Formula & Symmetry & Case & Functional & Result \\
\hline
Si5C4Ge & I-4 & -0.5% biaxial strain in the (001) plane & rev-vdW-DF2 & average volume per atom 12.1 Å³ per atom \\
S$_{4}$WZr & No. 7 & - & GFN1-xTB (tight binding) & bulk elastic modulus 66 GPa \\
Pd$_{3}$Sn & No. 221 & using the Ti$_{3}$Sn cell parameters & PBEsol & nearest-neighbor distance averaged over all atoms 2.907 angstrom; mean Pd-site bond distance (CN = 12) 2.907 angstrom \\
NbS2 & - & sheet & PBE & electronic density of states near the Fermi level (within about 0.2 eV) 0.849 states/eV per atom; average in-plane Young's modulus of the sheet 86.71 N/m \\